Within HSE06, the Rh3Cu7(110) surface [C2/m] (7.0 Å thick film) is found to have a calculated band gap of 0.00 eV.
Within HSE06, the (010) surface of Ni2GaS3 [Cc] (5.4 Å film) is found to have a calculated band gap of 0.00 eV.
The (100) surface of WVO4 [Pmn21] (7.0 Å film) was studied in r²SCAN+rVV10, where its calculated band gap equals 0.00 eV.
Within HSE06, the (010) surface of ScAsTe [Pnma] (7.8 Å film) is found to have a calculated band gap of 0.87 eV.